Simulation summary

| compound | space group | case | method | result | measured |
|---|---|---|---|---|---|
| Ga2Ni3IrCo2 | P-4m2 | +0.75% biaxial strain parallel to (001) | r2SCAN meta-GGA | strain normal to the (001) plane -1.038 % | - |
| C2H9N4O4As | Cc | - | r2SCAN+D3(BJ) | volume 9 Å³ per atom | - |
| ScAgZn6 | Cmmm | Cmmm order | PET-OMat-S (machine-learned potential) | volume 16 Å³ per atom | - |
| Cu2Ni3Ag | P-3m1 | - | r2SCAN meta-GGA | density of states within about 0.4 eV of the Fermi level 0.901 states/eV per atom; spin polarisation near the Fermi level -58.93 %; shear modulus (Hill average) 62.84 GPa; Young's modulus (Hill average) 167.9 GPa; elastic constant C11 277.8 GPa; elastic constant C12 121.9 GPa | - |
| SeO2Cl2 | Fdd2 | under 8 GPa | HSE06+D3 | computed smallest direct gap 4.232 eV | - |
| SnPSe2 | P2_1/m | - | DFT (PBEsol) | mean distance from the P site to its 8 nearest neighbours 2.918 Å | - |
| Zr5N4 | R-3m | - | r2SCAN meta-GGA | formation energy -1.8 eV per atom | - |
| CoTaSi | P-42m | - | DFT-LDA | computed band gap 0.0 eV | - |
| Sr4PBr5 | C2/m | - | r2SCAN meta-GGA | hole mass (harmonic mean over directions) 0.968 m_e; shear modulus (Hill average) 11.29 GPa; Young's modulus (Hill average) 28.25 GPa; Poisson's ratio (Hill average) 0.251; longitudinal speed of sound in a polycrystal 3.066 km/s | - |
| ScYS | P4/nmm | - | HSE06 hybrid DFT | density of states within about 0.2 eV of the Fermi level 0.410 states/eV per atom | - |
| HfTa2N | P4/nmm | - | PET-OMAD-S (machine-learned potential) | elastic constant C44 78.51 GPa; Poisson's ratio (Hill average) 0.340; longitudinal speed of sound in a polycrystal 4.374 km/s; transverse speed of sound in a polycrystal 2.152 km/s; elastic Debye temperature 293.3 K | - |
| HfNb3N4 | C2/m | - | vdW-DF-cx | volume 11 Å³ per atom | - |
| hafnium indium carbide MAX phase | P6_3/mmc | -3% [1-100] uniaxial strain | DFT (PBEsol) | computed band gap 0.0 eV | unstrained Hf2InC (211 MAX phase, P63/mmc): band gap 0 eV (a metal, no gap) |
| ZrHf3S5Se3 | P3m1 | - | PET-OMAD-S+D3(BJ) (machine-learned potential) | volume 21 Å³ per atom | - |
| GaZr3N | Cmcm | - | r2SCAN meta-GGA | computed band gap 0.0 eV | - |
| zirconium silicon telluride (ZrSiTe) | - | 2D form, ε_xx = +3%, other strain components zero, x ∥ shortest lattice vector | r2SCAN meta-GGA | uniaxial stress, positive in tension 5.205 N/m | - |